Fe₃VSe₄ [P4̄] was studied in r²SCAN, where its CBM effective mass equals 2.80 m0.
Within r²SCAN, La₂Pd₄GaSi₃ [P4̄m2] is found to have a bulk resistivity times mean free path along the axis where the product is largest of 33.0 ×10⁻¹⁶ Ω m².
Sc₄PdAu₃ [Pmmm] was studied in r²SCAN, where its D(EF) equals 0.62 per eV per atom.
Within r2SCAN+U shifted to the HSE06 gap, K₃Mg₂CoF₉ [P3̄m1] is found to have a photon energy hν at the 1 per micron onset of direct absorption of 7.64 eV, a calculated onset–gap separation (E_onset − E_gap) of 2.55 eV, a photon energy hν at the 10 per micron onset of direct absorption of 9.13 eV, an optical absorption coefficient for vertical transitions at a wavelength of 589 nm of 0.00 per μm and an ideal solar cell efficiency for a 0.5 μm thick absorber with direct absorption only of 0.0 %.
MgMn₆SiO₁₂ [I4₁/acd] was studied in r2SCAN+U, where its Mn 3d PDOS per atom integrated over occupied states equals 4.9, its Mn 3d-band center vs. VBM (occupied states) equals -3.99 eV, its Si 3p PDOS per atom integrated over occupied states equals 0.9, its Si 3p-band center vs. VBM (occupied states) equals -6.08 eV, its O 2p PDOS per atom integrated over occupied states equals 5.1 and its O 2p-band center vs. VBM (occupied states) equals -4.00 eV.
Within r²SCAN, Ti₄TaBi [P1̄] is found to have a calculated energy gap including spin-orbit interaction of 0.00 eV.
Within r2SCAN+U, Ba₃CuPtO₆ [C2/c] is found to have a calculated lowest direct bandgap of 1.53 eV and a calculated energy gap including spin-orbit interaction of 1.44 eV.
Within r²SCAN, RuAsTe [P2₁] is found to have an E above hull of 82 meV per atom, a cohesive energy Ec of 4.20 eV per atom, a D_calc of 8.43 g/cm3 and a formation energy per atom including spin-orbit coupling of -0.386 eV per atom. As measured, RuAsTe (arsenopyrite type, P21/c) has a density of 8.58 g/cm³ (298 K, X-ray density).